| compound | symmetry | theory | remark | highest Γ-point phonon frequency [cm⁻¹] |
|---|---|---|---|---|
| orthorhombic Cu2 Fe5 Pd1 | Imm2 | SevenNet-0 (machine-learned potential) | without LO-TO splitting | 307 |
| tetragonal Ir3 Mo1 Ta4 | I4/mmm | PET-OMat-S (machine-learned potential) | without LO-TO splitting | 220 |